Computed values

| Formula | Space group | System | Theory | Result |
|---|---|---|---|---|
| Sr3CaAg6In2 | Pm | - | GAM | atomic volume 29.1 Å³/atom |
| TiMoTe4 | Pmmn | - | SCAN+rVV10 | atomic volume 26.0 Å³/atom |
| TiIrCu | Cmcm | P = 2.5 GPa | GGA-PBEsol | atomic volume 13.6 Å³/atom |
| tetragonal KN3 | I4/mcm | -1% uniaxial strain along [100] | evGW0@PBEsol | computed electronic band gap 7.43 eV |